Simulation summary

Compound & Space group & System & expt. & Method & CBM depth below vacuum [eV] \\
\hline
Ge9C & - & (010) film, about 8 Å thick & - & LDA & 4.64 \\
(100) orthorhombic SrSbO2Cl surface & Cmcm & film 11.3 angstroms in thickness & - & HSE12 & 3.67 \\
Ga2PSb & Cm & (010) surface, 10.2 Å film & - & PBEsol+D3(BJ) & 4.06 \\
Ba3Cu2O5 & Immm & (010) surface, 4.0 Å film & - & r2SCAN & 2.96 \\
monoclinic SnI2 & C2/m & two-dimensional structure, 2-layer stack & - & LDA & 4.20 \\
(110) cubic KTlCl2 surface & Fm-3m & film 8.0 angstroms in thickness & - & TASK & 0.54 \\
TiSiO4 & Cmmm & (010) surface, 12.6 Å film & - & r2SCAN & 6.48 \\
rhombohedral Sc2CF2 & R-3m & two-dimensional structure, 1 ML & - & r2SCAN+D3(BJ) & 3.75 \\
(100) tetragonal BaZnTiSe4 surface & P4/nbm & film 16.3 angstroms in thickness & - & PBEsol & 4.18 \\
(110) orthorhombic Sr2MgBi2 surface & Cmc21 & film 4.7 angstroms in thickness & - & r2SCAN & 2.55 \\
(010) monoclinic Ga5P4Sb surface & Cm & film 3.9 angstroms in thickness & - & PBEsol & 3.76 \\
CdF2 & P42/mnm & (110) surface, 14.5 Å film & CdF2 (fluorite, Fm-3m): electron affinity 4 eV (single crystal, photoemission yield) & HSEsol+SOC & 5.11 \\
(110) antifluorite Mg2C surface & - & film 11.5 angstroms in thickness & - & PBEsol & 3.50 \\
RuAsSe & P21/c & (100) surface, 11.2 Å film & - & r2SCAN & 4.83 \\
Nb2Sn3S6Se4 & Cm & sheet, 1 layer & - & rVV10 & 5.55 \\
(100) tetragonal Hg3Zn2Te5 surface & I-4m2 & film 4.5 angstroms in thickness & - & HSE06 & 3.31 \\